Computed values

Task: estimate the AMSET (r2SCAN's bands fitted to HSE06's, with spin-orbit coupling) result for Be4WO7 (F-43m).
Answer: p-type carrier mobility at 300 K computed with AMSET 14 cm2/V·s, Seebeck coefficient calculated with AMSET at 300 K and a hole concentration of 10¹⁹ cm⁻³ 490 μV/K, AMSET-predicted p-type electrical conductivity at a carrier density of 10¹⁹ cm⁻³ and T = 300 K 17 S/cm, second-best-axis μp at 300 K computed with AMSET 14 cm2/V·s, hole drift mobility μ computed using AMSET at a carrier density of 10¹⁹ cm⁻³ and 300 K 10 cm2/V·s and polar optical phonon (POP) fraction of intrinsic hole scattering at 300 K 92 %